Calculated properties

r2SCAN run on crystalline W3YC4 on amorphous Al2O3 with 4.5 O/nm² between them (remark: a learned potential made the glass) finished: vacuum work function of the separated metal slab = 3.935 eV
r2SCAN run on HfMo on amorphous Al2O3 (remark: a learned potential made the glass) finished: vacuum work function of the separated metal slab = 3.552 eV, work of separation W_sep without relaxation = 3.662 J/m^2
r2SCAN run on film of Sc3La on a-Al2O3 (remark: a learned potential made the glass) finished: vacuum work function of the separated metal slab = 2.912 eV, work of separation W_sep without relaxation = 3.922 J/m^2
r2SCAN run on film of crystalline Mo3W on a-Al2O3, interfacial oxygen 2 nm⁻² (remark: a learned potential made the glass) finished: vacuum work function of the separated metal slab = 4.768 eV, work of separation W_sep without relaxation = 2.048 J/m^2
r2SCAN run on film of crystalline NbTa on a-ZrO2, interfacial oxygen 2 nm⁻² (remark: a learned potential made the glass) finished: vacuum work function of the separated metal slab = 4.696 eV, work of separation W_sep without relaxation = 3.510 J/m^2
r2SCAN run on crystalline Zr3NbN4 on amorphous ZrO2 with 4.5 O/nm² between them (remark: a learned potential made the glass) finished: vacuum work function of the separated metal slab = 5.670 eV
r2SCAN run on film of crystalline Ta3NbC4 on a-ZrO2, interfacial oxygen 2 nm⁻² (remark: a learned potential made the glass) finished: vacuum work function of the separated metal slab = 5.455 eV, work of separation W_sep without relaxation = 3.878 J/m^2
r2SCAN run on film of largely disordered Ru3Ca on a-ZrO2, interfacial oxygen 2 nm⁻² (remark: a learned potential made the glass) finished: vacuum work function of the separated metal slab = 3.340 eV, work of separation W_sep without relaxation = 3.741 J/m^2